Simulation summary

formula & symmetry & case & functional & remark & calculated VBM–CBM gap [eV] & measured \\
\hline
C12H10Cl2HgN2O4 & P-1 & at 1 GPa & r²SCAN+D3(BJ) & - & 2.33 & - \\
BaPbHgO2Br2 & Cm & - & GW (G0W0@r²SCAN) & - & 4.13 & - \\
BiCrCl6 & C2 & spins 120° spiral & HISS & - & 4.00 & - \\
Cu$_2$MnSn & No. 225 & spins tetrahedral & hybrid DFT (HSE06) & - & 0.00 & - \\
MgCdSTe & No. 160 & - & N12-SX & - & 1.28 & - \\
Pt$_2$B & No. 123 & - & hybrid DFT (HSE06) & - & 0.00 & - \\
Sc2PdCu & P4/mmm & - & DFT (PBEsol) & - & 0.00 & - \\
Sn7Si2C & R3m & - & hybrid DFT (HSE06) & - & 0.00 & - \\
Sr2SnPtO6 & Fm-3m & - & DFT (r2SCAN) & - & 0.27 & - \\
HfZr$_5$GaSb$_2$ & No. 38 & -1% biaxial strain in the (001) plane & HISS+SOC & - & 0.00 & - \\
MgCdZn$_2$O$_4$ & No. 65 & - & vdW-DF-cx & - & 1.00 & - \\
Cs$_2$LiCrBr$_6$ & No. 164 & spins up-up-down & PBE0 & - & 3.90 & - \\
ScPb$_2$TaO$_6$ & No. 123 & - & hybrid DFT (HSE06) & - & 3.11 & - \\
InB3P4 & P-4m2 & - & r²SCAN+rVV10 & doubtful: the gap is so narrow that the bands may be crossed or inverted & 0.14 & - \\
orthorhombic tungstic oxide & No. 60 & - & DFT (r2SCAN) & - & 1.90 & WO3 (P21/c): band gap 2.7 eV (n-type) \\
C6H18N8O6S2 & P-1 & -3.6% biaxial strain in the (001) plane & HSEsol & - & 4.17 & - \\